Calculated properties

Formula & Space group & Case & Functional & Remark & Result \\
\hline
a Ge dangling bond (backed by two Ge and one O) near the interface of GeO2 on Ge(001) & - & 0.9 Å into the Ge from interface 1, total charge 0, reaction: Ge-F + H2O → Ge-OH + HF & HSE06 & one path at one site in one model; not checked against measurements & E(initial) w.r.t. isolated passivated site (q = 0) + gas-phase H$_2$O 0.06 eV; final-state energy minus the summed energies of the separate neutral passivated site and gas-phase H$_2$O molecule 0.15 eV \\
Pt$_2$Si & I4/mmm & freestanding 0.4-nm-thick (001)-oriented thin film, 3 atomic planes, both outermost planes Si, [010] transport at 300 K & r²SCAN & not checked against measurements & ballistic conductance per unit width 1.59 G₀/nm; ballistic conductance per unit area 0.310 ×10¹⁵ S/m²; ratio of ballistic conductance per cross-sectional area to that of the bulk 0.624; σ/σ$_{bulk}$ in the constant relaxation time approximation with τ = τ$_{bulk}$ 0.480 \\
Cu & Fm-3m & Sb migration by the vacancy mechanism, on Cu's site, paired with a vacancy of Cu & r²SCAN & not checked against measurements & migration energy for three-dimensional diffusion 0.90 eV; highest saddle-point energy for solute jumps, relative to the most stable solute–vacancy pair 0.56 eV; E$_b$(solute–vacancy), with E$_b$ > 0 for attraction 0.44 eV \\
an O vacancy near the interface of nitrided SiO2 on 4H-SiC(11-20) & - & 5.3 Å into the amorphous SiO2 from interface 1, at a site bonded to 2 Si & TASK & one site in one model; the same calculation in HSE06 missed its lab check & defect effective U parameter centered on charge state +1 -0.66 eV \\
monoclinic P21/c Hf$_{0.5}$Zr$_{0.5}$O$_2$ with 6.25% cation-site Na doping and 4.69% of O sites vacant for charge compensation & - & zero stress, one Hf$_{15}$Zr$_{15}$Na$_2$O$_{61}$ special quasirandom structure (SQS) & LDA & not checked against measurements & mean optical dielectric constant 4.91 \\
H2O adsorbed on Mo(110) precovered with 2.3 (EtCp) per nm² & - & 1.75 nm² cell & rev-vdW-DF2 & - & shortest O–Mo bond length between adsorbate and surface 2.39 Å; maximum O-H bond length within the adsorbate 1.00 Å \\
rutile cell of 16 TiO$_2$ formula units in which 1 Sc and 1 P occupy Ti sites & - & lowest arrangement found, stress-free, space group Fmmm, the ideal rutile cell's axes a ≤ b & LDA & the same calculation in PBEsol on the r2SCAN+rVV10 structure missed its lab check & ion-clamped dielectric constant in the a direction 6.97; ion-clamped dielectric constant along b 6.97; electronic (ion-clamped) permittivity along c 8.28 \\
transition state of the gas-phase ligand exchange Sn(CH3)4 + Si(CH3)3(N(CH3)2) → Sn(N(CH3)2)(CH3)3 + Si(CH3)4 & - & on the singlet potential energy surface & ωB97X-D3(BJ) & - & distance between the Sn and C atoms of the bond being broken 2.60 Å; Mayer bond order of the breaking Sn–C bond 0.38; distance between the Si and N atoms of the bond being broken 1.89 Å; Mayer bond order of the breaking Si–N bond 0.67; length of the forming Sn–N bond 2.18 Å; Sn–N Mayer bond order (forming bond) 0.49 \\
surface reaction ZrBr$_4$* + H* → ZrBr$_3$* + HBr* on D0₂₃-structured ZrAl$_3$(110) terminated by Al & - & - & r2SCAN+rVV10//rev-vdW-DF2 & this method puts whole depositions too far uphill & energy change of the surface reaction, each species adsorbed on its own 2.46 eV \\
zinc-blende GaAs & F-43m & Zr on Ga's site, neutral, 1 unpaired electron & HSE06 (partly with r2SCAN force constants) + T-matrix & not checked against measurements; leaves out scattering by the defect's spin or reorientation; from a small supercell, whose images affect the defect strongly & lowest resonance frequency of phonon scattering from scattering phase shifts, sharp and broad resonances alike 1.7 THz \\
Al(CH$_3$)$_3$(ads) → Al(CH$_3$)$_2$(ads) + CH$_3$(ads) on Rh(100) & - & - & RPBE//rev-vdW-DF2 & this method puts whole depositions too far uphill & energy change of the surface reaction, each species adsorbed on its own -0.26 eV \\
interstitial hydrogen at the (11$\bar{2}$1) twin boundary in TaN (WC structure type) & - & one solute per 0.66 nm² of boundary area & PBEsol & not checked against measurements & change in Griffith work of interfacial separation per solute atom (Rice-Wang, negative if embrittling), solute at the energetically preferred site on either fracture surface -1.75 eV \\
vitreous Ta$_3$N$_5$ & - & one He atom, at one cell's bottleneck, in a ring of 4 Ta and 4 N atoms, centred 1.66 Å from the nearest atom of the undisturbed glass, closest contact He to N 1.94 Å & PBE0-D3(BJ) on r2SCAN+rVV10 geometries & not checked against measurements; a learned potential made the glass; counted from a lower form of the glass & overall diffusion barrier along the optimal minimum-energy path (MEP) through the glass, referenced to the lowest-energy site 1.62 eV \\
amorphous indium gallium zinc oxide with an atomic ratio of In:Ga:Zn = 4:1:1 & - & O atom (bonded to 3 In and 1 Ga; 2.97 Å from the defect) at interstitial H (charge +1; as a hydroxyl; nearest metals Ga at 2.3 Å, Ga at 2.6 Å, In at 2.7 Å, Zn at 3.2 Å and In at 3.2 Å) & r²SCAN & not checked against measurements; a learned potential made the glass; without the cell's charged background, about 0.2 eV higher per unit of positive charge; with the core hole its sign may differ & O 1s binding energy shift in the initial-state approximation, relative to the O mean in the pristine film -0.27 eV; initial-state O 1s core-level binding energy shift relative to the same atom in the defect-free structure 0.07 eV \\
CoCl$_2$(10$\bar{1}$4) with a single extra CoCl$_2$ formula unit & - & reaction Co(PEt3)* + 2 Cl* → CoCl2(PEt3)(g) at the added Co atom (originally bonded to 4 Cl), 1.49 nm² slab cell & HSE06-D3(BJ)//r2SCAN+rVV10 & not checked against measurements; another spin state is close in energy & E$_{des}$ of the etch product 2.16 eV \\
Ta$_2$AlC & P6$_3$/mmc & Pd on the Al site (PdAl) & PBEsol on r2SCAN geometries & not checked against measurements & Pd impurity formation energy, referenced to bulk Pd and bulk Al 0.17 eV \\